DFT results

When SrAlF5 [I4/m] is calculated with DFT-r2SCAN, the Al 3p orbital occupancy per atom is 0.5, the VBM-referenced center of mass of the occupied Al 3p partial DOS is -3.17 eV, the F 2p orbital occupancy per atom is 5.7 and the VBM-referenced center of mass of the occupied F 2p partial DOS is -1.69 eV.

When AgCdInF6 [P4_2nm, #102] is calculated with DFT-r2SCAN, the Ag 4d orbital occupancy per atom is 10, the VBM-referenced center of mass of the occupied Ag 4d partial DOS is -0.74 eV, the Cd 4d orbital occupancy per atom is 10, the VBM-referenced center of mass of the occupied Cd 4d partial DOS is -7.00 eV, the In 5s orbital occupancy per atom is 0.4 and the VBM-referenced center of mass of the occupied In 5s partial DOS is -6.67 eV.

We ran r2SCAN+U on Cs3La3PuO8 [R-3m, #166] and found that its Cs 5p orbital occupancy per atom is 5.9, its VBM-referenced center of mass of the occupied Cs 5p partial DOS is -8.76 eV, its La 5d orbital occupancy per atom is 1.2, its VBM-referenced center of mass of the occupied La 5d partial DOS is -2.58 eV, its La 4f orbital occupancy per atom is 0.2 and its VBM-referenced center of mass of the occupied La 4f partial DOS is -1.71 eV.

We ran DFT-r2SCAN on Y3Ir2 [R-3, #148] and found that its Y 4d orbital occupancy per atom is 2.0, its yttrium 4d band centre (filled states only, Fermi level at zero) is -2.53 eV, its Ir 5d orbital occupancy per atom is 8.2 and its iridium 5d band centre (filled states only, Fermi level at zero) is -2.57 eV.